First-principles data

B3LYP-D4/C-PCM with 12 explicit outer waters run on aqueous [Ag(CN)4]³⁻, tetrahedral, singlet, ligand bound by 4 C; ligand, in any protonation state: cyanide finished: mean silver–ligand carbon bond length = 2.244 Å, number of H-bonds donated by the solute to the outer waters = 0.00, number of H-bonds accepted by the solute from the outer waters = 10